Calculated properties

Compound & Space group & Case & Functional & Remark & Formation energy [eV atom⁻¹] & experiment \\
\hline
KSbSeTe & - & sheet & revPBE+D3(BJ) & - & -0.47 & - \\
HfZrTa2Si4 & Pmmm & - & DFT-PBEsol & - & -0.43 & - \\
CsKMnF6 & F-43m & - & DFT-PBEsol & - & -2.71 & - \\
Ni12Al4C & P4/mmm & - & DFT-PBE & - & -0.37 & - \\
Cu2GePSb & P4mm & - & DFT-PBE & - & 0.13 & - \\
Mo2CoPdSi2 & R-3m & - & DFT-PBEsol & - & 0.26 & - \\
FeSb & P63/mmc & - & MACE-MPA-0 (machine-learned potential) & not the ground state & 0.03 & formation enthalpy -10 kJ/mol, or -0.0518 eV/atom (298 K) \\
Al4N3F3 & C2 & - & DFT-PBEsol & - & -2.02 & - \\